[PBEsol] CdHg2SeTe2 in P3m1: E_form = -0.2 eV/atom
[HSE06] La2Au2Zn4InGa in C222: E_form = -0.5 eV/atom
[vdW-DF2] CsKMg2As2 in P4mm: E_form = -0.8 eV/atom
[PET-OMat-S (machine-learned potential)] monoclinic InTlCs2I4 in P2/m: E_form = -1.2 eV/atom
[MS-PBEl] rhombohedral SnMgSe3 in R-3: E_form = -0.6 eV/atom
[vdW-DF] tetragonal PbHgAu2Te4 in I-42m: E_form = 0.0 eV/atom
[r2SCAN] cubic HfAg3NaS4 in P-43m: E_form = -0.9 eV/atom
[vdW-DF] Pd2CuAl3 in P-3m1: E_form = -0.6 eV/atom
[HSE06+D3(BJ)] monoclinic ZrHf2S2Te3Se in Cm (remark: doubtful: it includes the strain energy of another functional's geometry): E_form = -1.4 eV/atom
[PBEsol] cubic AlLaCl6 in Fm-3m: E_form = -1.9 eV/atom
[r2SCAN+D3(BJ)] monoclinic LiNa3Rb2H6 in C2: E_form = -0.3 eV/atom
[r2SCAN+SOC] tetragonal ordered LuW0.5Mo0.5 in P4mm: E_form = 0.2 eV/atom
[N12] orthorhombic Zr2BC in Amm2: E_form = -0.6 eV/atom
[optB88-vdW] orthorhombic SnHf2 in Cmmm: E_form = -0.2 eV/atom
[MACE-MPA-0 (machine-learned potential)] MgPt6Si in P4/mmm: E_form = -0.5 eV/atom
[TM] orthorhombic AlV6Ge in Amm2 (remark: doubtful: the cell isn't fully relaxed): E_form = -0.3 eV/atom
[SevenNet-0+D3(BJ) (machine-learned potential)] cubic Mg2GeS4 in Fd-3m: E_form = -1.0 eV/atom
[OFR2] orthorhombic NiRuMo2 in Pmm2: E_form = 0.0 eV/atom
[PBEsol] tetragonal AuCaSrBa2 in P4/mmm: E_form = -0.3 eV/atom
[r2SCAN] trigonal CoIrLaO6 in P312: E_form = -1.8 eV/atom
[r2SCAN] cubic InAg2Sr in F-43m: E_form = -0.1 eV/atom
[LDA] orthorhombic Hg2Cd2MgS5 in Imm2 (remark: doubtful: it includes the strain energy of another functional's geometry): E_form = -0.7 eV/atom
[PBEsol] tetragonal AlK2H5 in P4/mmm: E_form = -0.3 eV/atom
[r2SCAN] cubic BiCo4In4Sb3 in P-43m: E_form = 0.1 eV/atom
[optB88-vdW] orthorhombic Al4IrPdLa2 in Amm2 (remark: doubtful: it includes the strain energy of another functional's geometry): E_form = -0.8 eV/atom
[r2SCAN+rVV10] rhombohedral AlGaIn6P8 in R3m (remark: doubtful: it includes the strain energy of another functional's geometry): E_form = -0.4 eV/atom
[PBEsol] monoclinic AlInS3 in Cc: E_form = -0.8 eV/atom
[PET-OMAD-S (machine-learned potential)] TlSe-type InKS2: E_form = -0.9 eV/atom
[AM05] trigonal BiMgCsBr6 in P312 (remark: doubtful: it relaxed to a cell whose proportions differ from the given one's by over 8%): E_form = -1.5 eV/atom
[PBEsol] tetragonal ZnMg5O6 in P-4m2: E_form = -2.4 eV/atom
[PBEsol] Mg6ZnAl in Amm2: E_form = 0.0 eV/atom
[HSE06] hexagonal CuLa in P63/mmc: E_form = -0.1 eV/atom